First-principles data

| Crystal | Space group | Theory | Density [g/cm³] |
|---|---|---|---|
| Mo2O8Po | P-3m1 | r2SCAN+D4 | 5.50 |